Simulation summary

[PW91] Sr2PbMoO6 [Fm-3m]: theoretical E_gap = 0.50 eV
[r2SCAN+SOC] PbGe5 [P3m1, no. 156]: theoretical E_gap = 0.00 eV
[r²SCAN] Ga2In4As3Sb3 [C2, no. 5] (remark: doubtful: the gap is so narrow that the bands may be crossed or inverted): theoretical E_gap = 0.06 eV
[LAK] In2YLaO6 [P3m1, no. 156]: theoretical E_gap = 2.09 eV
[GGA-PBE] manganese(II) iodide, nanosheet: theoretical E_gap = 1.19 eV
[r²SCAN] LaKO2 [P63/mmc], at 1.5 GPa: theoretical E_gap = 1.64 eV
[r²SCAN] cubic SrF2 [Fm-3m], at 4 GPa: theoretical E_gap = 7.82 eV
[mBJ] Ti2SiGeO8 [Imm2, no. 44], -3% equibiaxial strain in (001): theoretical E_gap = 3.00 eV